Simulation summary

With DFT-PBEsol, we obtain for Ti5VC3 (space group P31m, trigonal) a lowest zone-centre optic mode frequency (negative when imaginary) of 210.7 cm-1.
Calculations on In3GaSb2As2 (space group P3m1, trigonal) with PET-MAD-S 1.6 (machine-learned potential) yield a lowest zone-centre optic mode frequency (negative when imaginary) of 31.02 cm-1, an average lattice thermal conductivity at 300 K of 7.390 W/mK, a phonon thermal conductivity κph in the plane normal to c at 300 K of 7.937 W/mK, a κph ∥ c at 300 K of 6.295 W/mK and a direction-averaged lattice contribution to the thermal conductivity at 300 K with every element isotopically pure of 7.415 W/mK.
Calculations on silicon monotelluride (SiTe) (space group Cmc21, orthorhombic) with r²SCAN+D3(BJ) yield a lowest zone-centre optic mode frequency (negative when imaginary) of 57.14 cm-1.
With DFT-PBEsol, we obtain for Zn2ZrO4 (space group Pbam, orthorhombic) a lowest zone-centre optic mode frequency (negative when imaginary) of 57.03 cm-1, a relative permittivity εr (electronic contribution, averaged over directions) of 4.849, an average lattice thermal conductivity at 300 K of 7.923 W/mK, a direction-averaged lattice contribution to the thermal conductivity at 300 K with every element isotopically pure of 8.049 W/mK and a direction-averaged n(0) of 2.202.